Computed values

formula  functional  remark  adatom–substrate atom exchange barrier [eV]
single Mo adatom on Cu(100) with Cr in a quarter of its top layer  r2SCAN+rVV10  not checked against measurements; the program warned about an electronic state; functionals disagree on its spin; the added element's arrangement is assumed  0.637
single Cu adatom on Al(111) with Ge in a quarter of its top layer  RPBE  not checked against measurements; the adatom is metastable, as it's lower once it enters or rearranges the surface; the added element's arrangement is assumed  0.131
single Co adatom on 1 ML pseudomorphic Co/Ru(0001)  r2SCAN+rVV10  not checked against measurements; the search for paths was incomplete; it's partly embedded in the top layer; the program warned about an electronic state; the added element's arrangement is assumed  0.667